Simulation summary

We ran ωB97X-D3(BJ) on the reactant adduct in the vapor-phase ligand-exchange step MoHCl$_{3}$ + AlH$_{3}$ → MoH$_{2}$Cl$_{2}$ + AlH$_{2}$Cl (2S+1 = 3) and found that its Mo-Cl distance (bond that the reaction breaks) is 2.24 Å, its Mo-Cl Mayer bond order (bond that the reaction breaks) is 1.15, its Al-H distance (bond that the reaction breaks) is 1.69 Å, its Al-H Mayer bond order (bond that the reaction breaks) is 0.49, its Mo-H distance (bond that the reaction forms) is 1.85 Å and its Mo-H Mayer bond order (bond that the reaction forms) is 0.44.

We ran ωB97X-D3(BJ) on the gas-phase ligand exchange MoH3Cl + SiH4 → MoH4 + SiH3Cl and found that its Mo-Cl distance (reacting bond in the first reactant) is 2.23 Å, its Mo-Cl Mayer bond order (reacting bond in the first reactant) is 1.09, its Hirshfeld charge on the Mo in the first reactant is 0.55 e, its Si-H distance (reacting bond in the second reactant) is 1.48 Å, its Si-H Mayer bond order (reacting bond in the second reactant) is 0.96 and its Hirshfeld charge on the Si in the second reactant is 0.29 e.

When MoF$_{5}$ + BCl$_{3}$ → MoClF$_{4}$ + BCl$_{2}$F (gas-phase ligand exchange) is calculated with ωB97X-D3(BJ), the Mo-Cl distance (new bond in the first product) is 2.21 Å, the Mo-Cl Mayer bond order (new bond in the first product) is 1.17, the Hirshfeld charge on the Mo in the first product is 0.98 e, the B-F distance (new bond in the second product) is 1.32 Å, the B-F Mayer bond order (new bond in the second product) is 1.27 and the Hirshfeld charge on the B in the second product is 0.25 e.

We ran ωB97X-D3(BJ) on MoOCl$_{3}$ + Zn(C$_{2}$H$_{5}$)$_{2}$ → MoO(C$_{2}$H$_{5}$)Cl$_{2}$ + Zn(C$_{2}$H$_{5}$)Cl (gas-phase ligand exchange) and found that its Mo-Cl distance (reacting bond in the first reactant) is 2.24 Å, its Mo-Cl Mayer bond order (reacting bond in the first reactant) is 1.09, its Hirshfeld charge on the Mo in the first reactant is 0.76 e, its Zn-C distance (reacting bond in the second reactant) is 1.96 Å, its Zn-C Mayer bond order (reacting bond in the second reactant) is 0.97 and its Hirshfeld charge on the Zn in the second reactant is 0.48 e.

When an intermediate of the gas-phase protolysis MoO(NH2)3Cl + NH3 → MoO(NH2)4 + HCl (singlet, whose only reacting bonds are the old H-N and the new Mo-N, off the path) is calculated with ωB97X-D3(BJ), the Mo-Cl distance (bond that the reaction breaks) is 3.81 Å, the Mo-Cl Mayer bond order (bond that the reaction breaks) is 0.07, the H-N distance (bond that the reaction breaks) is 1.05 Å, the H-N Mayer bond order (bond that the reaction breaks) is 0.87, the Mo-N distance (bond that the reaction forms) is 2.37 Å and the Mo-N Mayer bond order (bond that the reaction forms) is 0.44.

We ran ωB97X-D3(BJ) on the reactant complex of the gas-phase ligand exchange Mo((CH3)3CN)2Cl2 + Al(CH3)3 → Mo((CH3)3CN)2(CH3)Cl + Al(CH3)2Cl (2S+1 = 1) and found that its Mo-Cl distance (bond that the reaction breaks) is 2.33 Å, its Mo-Cl Mayer bond order (bond that the reaction breaks) is 1.06, its Al-C distance (bond that the reaction breaks) is 2.08 Å, its Al-C Mayer bond order (bond that the reaction breaks) is 0.64, its Mo-C distance (bond that the reaction forms) is 2.46 Å and its Mo-C Mayer bond order (bond that the reaction forms) is 0.49.

We ran ωB97X-D3(BJ) on the gas-phase reaction MoOCl4 + Si(OH)3(Si(OH)3) → MoO(Si(OH)3)Cl3 + SiCl(OH)3 (second reactant: a molecular model of an oxygen vacancy, which is an Si-Si bond; surface modeled: silica) and found that its Mo-Cl distance (reacting bond in the first reactant) is 2.27 Å, its Mo-Cl Mayer bond order (reacting bond in the first reactant) is 1.09, its Hirshfeld charge on the Mo in the first reactant is 0.82 e, its Si-Si distance (reacting bond in the second reactant) is 2.32 Å, its Si-Si Mayer bond order (reacting bond in the second reactant) is 0.88 and its Hirshfeld charge on the Si at the reaction site in the second reactant is 0.42 e.

When the entrance-channel complex of the gas-phase Mo(CH$_{3}$O)$_{2}$Cl$_{3}$ + CH$_{3}$OH → Mo(CH$_{3}$O)$_{3}$Cl$_{2}$ + HCl protolysis (doublet spin state) is calculated with ωB97X-D3(BJ), the Mo-Cl distance (bond that the reaction breaks) is 2.43 Å, the Mo-Cl Mayer bond order (bond that the reaction breaks) is 0.86, the H-O distance (bond that the reaction breaks) is 0.97 Å, the H-O Mayer bond order (bond that the reaction breaks) is 0.91, the Mo-O distance (bond that the reaction forms) is 2.20 Å and the Mo-O Mayer bond order (bond that the reaction forms) is 0.37.